Computed values

When Cu2CdSnTe3Se (Cm) is calculated with HSE06 hybrid DFT, the hole Fermi surface complexity factor (HSE06) is 0.9, the smallest principal hole effective mass (HSE06) is 0.35 m0, the largest principal hole effective mass (HSE06) is 0.91 m0, the smallest HSE06 direct gap between the top two valence bands near the band edge is 0.05 eV, the assured valence-band Fermi surface complexity factor Nv*K* from HSE06 is 0.9 and the assured m*_DOS,h (HSE06) is 0.44 m0. In experiments on Fe3(PO4)2 (P21/c), the density is 3.94 g/cm³ (sarcopside, calculated from X-ray cell). We ran r2SCAN+U on sarcopside-type Fe3(PO4)2 and found that its mass per unit volume is 3.91 g/cm3 and its energy relative to the most stable decomposition products is -26 meV per atom. We ran r2SCAN+U on Na3MoO4 (P-1) and found that its incompressibility is 66 GPa. We ran r2SCAN meta-GGA on the (010) surface of TaGa (Cmcm) and found that its DFT-r2SCAN adsorption energy of atomic oxygen is -0.891 eV.